DFT results

Ca2Bi2O2S3 in C2/m, (10-1) surface, ending in Ca over O, from the bulk band edges; r2SCAN; E_vac − E_VBM: 4.43 eV
A-La2O3, Sr–F defect pair (Sr_La–F_O); r2SCAN; complex binding energy for F_O (q = +1) + Sr_La (q = -1) → (F_O-Sr_La) (q = 0) (positive = bound): 0.22 eV
intermetallic TmTl(100) in Pm-3m, #221, terminated by a half layer of Tm, with Tl beneath; r2SCAN; half the trace of the surface stress tensor (tensile positive): 0.3 N/m
intermetallic MnCo(111) in Pm-3m, #221, terminated by a half layer of Co, with Mn beneath; r2SCAN; vertical relaxation of surface cobalt (negative towards the centre of the slab): -0.08 Å
tetragonal LiBO2, N dopant on an O site (N_O); r²SCAN with HSE06 band edges; spectral width of the emission at room temperature (e⁻ capture, initial q = 0): 0.96 eV
rhombohedral In2O3, C dopant on an O site (C_O); r²SCAN with HSE06 band edges (remark: further charges may be stable); free-to-bound emission linewidth at room temperature (hole capture in charge state +3): 0.70 eV
MgSb2O6 in P42/mnm, (101) surface, ending in half a plane of O over half a plane of Mg, half a plane of O and O, from the bulk band edges; HSE06; E_vac − E_VBM: 8.57 eV
AuPO4(110) in C2/c, #15, terminated by a half layer of Au, with 2 O beneath; r2SCAN; vertical relaxation of surface gold (negative towards the centre of the slab): -0.66 Å
monoclinic HfO2 in P21/c, La on Hf's site next to Si on Hf's site; PBE0 (remark: the host may rearrange around La_Hf–Si_Hf(+2); the host may rearrange around La_Hf(+1)); complex binding energy for La_Hf (q = +1) + Si_Hf (q = +1) → (La_Hf-Si_Hf) (q = +2) (positive = bound): 0.95 eV
nickel platinum fluoride NiPtF2 in R-3m, #166, (01-111) surface plane, Pt-terminated, with F beneath; r²SCAN+rVV10; WF: 5.32 eV
W3Mo in Immm, (101) surface, ending in Mo over W and, on the other side, ending in W over W and W; r2SCAN; mean surface energy γ: 3.86 J m-2; mean direction-averaged surface stress (tensile positive): 3.8 N/m
strontium rhodium tantalum oxide Sr2RhTaO6 in I4/m, #87, O vacancy (V_O), lattice site 8h, frac. coords 0.22 0.29 0, in the growth limit where the defect forms most readily; r²SCAN with HSE06 band edges (remark: further charges may be stable); E_form (E_F at midgap): 2.52 eV
ThCr2Si2-type BaRu2As2, dilute Al solute; r2SCAN (remark: it replaces As; with a chemical potential of -1.35 eV for the replaced atom); heat of solution ΔH_sol from the pure element: 0.04 eV
AgGaSeS(101) in I2_12_12_1, #24, Ag-terminated, with S beneath, from the bulk band edges; HSE06; electron affinity (EA): 4.22 eV
hafnium titanium platinum antimonide HfTi2Pt4Sb4 in I-42m, #121, (110) surface plane, HfPt2Sb2-terminated, with Pt beneath; r2SCAN; WF: 4.33 eV
vanadium arsenide V3As2 in P4/m, #83, (110) surface plane, terminated by a half layer of V, with 2 As beneath; r2SCAN; WF: 3.52 eV